Calculated properties

compound, space group, theory, remark, heat of formation [eV/atom]
Zn3PbTe4, P-43m, TM, -, -0.18
Ag3Te2, P-3m1, rMS-RPBEl, -, -0.03
HfZr2Rh6Ga3, Immm, r2SCAN, -, -0.96
Sc3RhZn2, P4/mmm, PET-OMat-S (machine-learned potential), -, -0.59
CdSnSeTe, R-3m, rev-vdW-DF2, -, -0.39
YNi2In, R-3m, PBEsol, -, -0.38
TlYTe2, R3m, vdW-DF3-opt1, -, -1.05
Mg9InAl2, P4/mmm, SevenNet-0 (machine-learned potential), -, -0.02
cadmium polonide, F-43m, RPA@r2SCAN, -, -0.34
Rb2KNa3F6, C2, r2SCAN+D3(BJ), doubtful: it includes the strain energy of another functional's geometry, -2.90
NaLi3Be2S4, Cm, PET-MAD-S 1.6 (machine-learned potential), -, -1.34
TaMoNiPt, Pmmm, PET-OMat-S (machine-learned potential), -, -0.32
CdMgTe2, Pmm2, LDA, doubtful: it includes the strain energy of another functional's geometry, -0.59
AlInGa4P4Sb2, P1, r2SCAN, -, -0.39
Al6P2AsSb3, P3m1, PBEsol, -, -0.26
KLaGeF6, P3, HSE06, -, -3.27
Ta2VCo2Mo, C2/m, HSE06, -, 0.09
sodium hexafluorohafnate(IV), P-62m, r2SCAN+D3(BJ)-ATM, -, -3.66
Na2Li2BaP2, R-3m, r2SCAN, -, -0.82
Ge2SSe3, P-3m1, r2SCAN+rVV10, -, -0.21
Rb2PoI6, I4/m, SG4, -, -0.94
MgZnGe2O6, C2/c, r2SCAN+D3(BJ), doubtful: it includes the strain energy of another functional's geometry, -2.08
MgZn2S3, P-3m1, PBEsol, -, -0.85
LiBaTlSb2, I-4m2, PBEsol+D3(BJ), doubtful: it includes the strain energy of another functional's geometry, -0.58
V6InSb, Pm-3, optB86b-vdW, doubtful: it includes the strain energy of another functional's geometry, -0.03
Mg2ScZrAu2Ag2, P-4m2, vdW-DF3-opt1, doubtful: it includes the strain energy of another functional's geometry, -0.50
Mo3Ag, P2/m, HSE06, doubtful: it includes the strain energy of another functional's geometry, 0.46
NaAuZn2Sn, I4mm, HSE06, -, -0.13
fergusonite lanthanum orthoniobate, -, rev-vdW-DF2, doubtful: it includes the strain energy of another functional's geometry, -3.29
BaAu5, F-43m, r2SCAN+rVV10, -, -0.41
WTi3C4, P-6m2, r2SCAN, -, -0.23
InSiTe3, R-3, r2SCAN+rVV10, doubtful: it includes the strain energy of another functional's geometry, -0.29